Calculated properties

Crystal  Space group  Theory  Heat of formation [eV/atom]
HfTiFeRu  P4mm  r²SCAN  -0.48
C14H19BF2O3  P-1, triclinic  r²SCAN+rVV10  -0.49
Ca2Au2SbP  P3m1  r²SCAN  -0.91
CsIn2NpBr6  R3  r²SCAN+U  -1.48
Sm2Te5  Cmcm, orthorhombic  r²SCAN+rVV10  -1.29
BaCrSe2F  P21/m  r²SCAN  -2.13
Sc3RuAg2  P4/mmm, tetragonal  r²SCAN  -0.43
NaMnGe2Cl8  P-1, triclinic  r²SCAN+U+rVV10  -1.18
Li4RaB2N4  C2/c  r²SCAN  -1.02
AuZnAl4  P4/mmm, tetragonal  r²SCAN  -0.24
Sc3Ni4Al2  C2/m, monoclinic  r²SCAN  -0.55
Sr3AlSb3  Cmce, orthorhombic  r²SCAN+rVV10  -1.08